Compound & Functional & Band offset CBM(Al$_{0.1875}$Ga$_{0.8125}$Sb) − CBM(AlAs$_{0.125}$Sb$_{0.875}$) [eV] & Band offset VBM(AlAs$_{0.125}$Sb$_{0.875}$) − VBM(Al$_{0.1875}$Ga$_{0.8125}$Sb) [eV] & Calculated E$_{g}$(AlAs$_{0.125}$Sb$_{0.875}$) [eV] & Calculated E$_{g}$(Al$_{0.1875}$Ga$_{0.8125}$Sb) [eV] \\
\hline
AlAsSb (Sb fraction 0.875)/AlGaSb (Al fraction 0.1875) interface (substrate: AlAs$_{0.125}$Sb$_{0.875}$(001)) & HSE06+SOC & -0.276 & -0.437 & 1.518 & 0.805 \\